Cs₃PS₄ [I-43m, No. 217] was studied in DFT-r2SCAN, where its electron band mass equals 0.53 m_e.
Within r2SCAN+D3(BJ), WNbSSe₃ [P3m1, No. 156] (+1.6% (0001) biaxial strain, out-of-plane dimension fixed) is found to have a DOS near EF (about ±0.2 eV) of 0.522 states/eV per atom, a strain energy Es of 7.594 meV atom⁻¹ and a direction-averaged in-plane stress σip (positive for tension) of 3.582 GPa.
Al₄Ni₃Fe [P4/mmm, No. 123] was studied in DFT-r2SCAN (remark: without LO-TO splitting), where its highest optical phonon frequency at Γ equals 385 1/cm.
Al₃In₄Sb₇ [R3m, No. 160] was studied in DFT-PBEsol, where its mean atomic volume equals 32.2 Å³/atom.
Within PET-OMat-S (machine-learned potential), AlTi₆Si [P-6m2, No. 187] is found to have a softest optical mode frequency at q = 0 (negative if unstable) of 131.0 1/cm.
Rb₃CsS₂ [P-4m2, No. 115] was studied in vdW-DF, where its electron band mass equals 0.34 m_e.
Rb₂SBr₄I₂ [C2/m, No. 12] was studied in DFT-r2SCAN, where its ρ_calc equals 4.072 g/cm^3, its mean nearest-neighbour distance equals 2.833 Å, its lattice parameter along the a axis equals 13.10 Å, its unit cell dimension b equals 7.713 Å, its cell parameter along the c axis equals 7.733 Å and its angle β between the conventional lattice vectors a and c equals 125.8 deg.
Ti2Ru3Sn [P-3m1] (on the lattice of Sc2Ru3Sn) was studied in DFT-r2SCAN, where its calculated Eg equals 0.45 eV.